First-principles data

compound & space group & experiment & theory & result \\
\hline
Sr3LaP3 & C2 & - & DFT-r2SCAN & volume per atom 28.0 Å³/atom \\
β-BiFeO3 & Pnma & BiFeO3 (perovskite): saturation moment per atom = 0.01 μB (in a saturating field, 5 K, weak ferromagnetism of canted antiferromagnet, epitaxial film, SQUID magnetometry) & r2SCAN+U & net magnetization 0.00 μ_B/atom \\